First-principles data

At the r2SCAN on r2SCAN+rVV10 geometries level, 2H-MoSe<sub>2</sub> (P63/mmc) with a substitutional Ta_Mo density of 5.0×10²⁰ cm⁻³ (3.12% of the Mo sublattice) (layered bulk, periodic dopants (q = 0), undoped r2SCAN+rVV10 cell, w/o SOC) (remark: the same calculation in HSE06 missed its lab check; the sampled k-points may miss some valleys) shows an optical effective mass of the holes of 1.03 m_e and a unscreened plasma energy of 0.820 eV.
At the LAK on r2SCAN geometries level, 4H-SiC (P63mc) with Al on 2.78% of the Si sites (1.3×10²¹ cm⁻³) (periodic array of neutral dopants, site beside 4 C (hexagonal), at the undoped r2SCAN lattice, site symmetry 3m, no spin-orbit coupling) (remark: the same calculation in HSE06 missed its lab check; another form is close in energy, and other methods may prefer it) shows an optical effective mass of the holes of 1.17 m_e and a unscreened plasma energy of 1.26 eV.
According to LAK on r2SCAN geometries, 4H-SiC (P63mc) with In on 2.08% of the Si sites (1.0×10²¹ cm⁻³) (periodic array of neutral dopants, site beside 4 C (hexagonal), at the undoped r2SCAN lattice, site symmetry 3m, no spin-orbit coupling) (remark: the same calculation in HSE06 missed its lab check; another form is close in energy, and other methods may prefer it; the mass is rough, as the band is strongly mixed) has an optical effective mass of the holes of 1.53 m_e and a unscreened plasma energy of 0.955 eV.
According to TASK on r2SCAN geometries, SiGe (F-43m) with Tl on 1.56% of the Ge sites (3.7×10²⁰ cm⁻³) (ordered alloy, periodic array of neutral dopants, at the undoped r2SCAN lattice, no spin-orbit coupling) (remark: the same calculation in HSE06 missed its lab check) has an optical effective mass of the holes of 0.294 m_e and a unscreened plasma energy of 1.31 eV.
At the LAK on r2SCAN geometries level, heavily gallium-doped Si<sub>3</sub>Ge (P-4m2) with 12.5% germanium-site substitution (1.5×10²¹ cm⁻³) (neutral dopants arranged periodically in an ordered alloy, fixed undoped r2SCAN cell, without spin-orbit interaction) (remark: the same calculation in HSE06 missed its lab check) shows an optical effective mass of the holes of 0.389 m_e and a unscreened plasma energy of 2.31 eV.
According to LAK on r2SCAN+rVV10 geometries, 2H-WS2 (P63/mmc) with P on 1.56% of the S sites (5.7×10²⁰ cm⁻³) (bulk layered crystal, periodic array of neutral dopants, at the undoped r2SCAN+rVV10 lattice, no spin-orbit coupling) (remark: the same calculation in HSE06 missed its lab check) has an optical effective mass of the holes of 0.778 m_e and a unscreened plasma energy of 1.01 eV.
According to r2SCAN on r2SCAN+rVV10 geometries, 2H-WSe<sub>2</sub> (P63/mmc) with a substitutional Ta_W density of 6.7×10²⁰ cm⁻³ (4.17% of the W sublattice) (layered bulk, periodic dopants (q = 0), undoped r2SCAN+rVV10 cell, w/o SOC) (remark: the same calculation in HSE06 missed its lab check; the sampled k-points may miss some valleys) has an optical effective mass of the holes of 0.901 m_e and a unscreened plasma energy of 1.01 eV.
At the TASK on r2SCAN geometries level, F-43m SiGe with [Ga_Ge] = 1.5×10²¹ cm⁻³ (6.25% of Ge sites) (neutral dopants arranged periodically in an ordered alloy, fixed undoped r2SCAN cell, without spin-orbit interaction) (remark: the same calculation in HSE06 missed its lab check) shows an optical effective mass of the holes of 0.320 m_e and a unscreened plasma energy of 2.51 eV.
According to r²SCAN, F-43m SiGe with [Ga_Si] = 1.5×10²¹ cm⁻³ (6.25% of Si sites) (neutral dopants arranged periodically in an ordered alloy, fixed undoped r2SCAN cell, without spin-orbit interaction) (remark: the same calculation in HSE06 missed its lab check) has an optical effective mass of the holes of 0.344 m_e and a unscreened plasma energy of 2.42 eV.
At the r²SCAN level, F-43m SiGe with [Tl_Ge] = 1.5×10²¹ cm⁻³ (6.25% of Ge sites) (neutral dopants arranged periodically in an ordered alloy, fixed undoped r2SCAN cell, without spin-orbit interaction) (remark: the same calculation in HSE06 missed its lab check; the mass is rough, as the band is strongly mixed) shows an optical effective mass of the holes of 0.349 m_e and a unscreened plasma energy of 2.41 eV.
At the LAK on r2SCAN geometries level, Si3Ge (P-4m2) with Al on 4.17% of the Si sites (1.5×10²¹ cm⁻³) (ordered alloy, periodic array of neutral dopants, site beside 2 Si and 2 Ge, at the undoped r2SCAN lattice, site symmetry mm2, no spin-orbit coupling) (remark: the same calculation in HSE06 missed its lab check; another form is close in energy, and other methods may prefer it) shows an optical effective mass of the holes of 0.395 m_e and a unscreened plasma energy of 2.29 eV.
At the TASK on r2SCAN geometries level, B-doped 4H-SiC (P6₃mc, 0.781% of Si sites substituted, 3.8×10²⁰ cm⁻³) (periodic neutral impurity centers of 3m symmetry, hexagonal site with a first shell of 4 C, pristine r2SCAN lattice vectors, non-SOC calculation) (remark: the same calculation in HSE06 missed its lab check; another form is close in energy, and other methods may prefer it) shows an optical effective mass of the holes of 1.11 m_e and a unscreened plasma energy of 0.685 eV.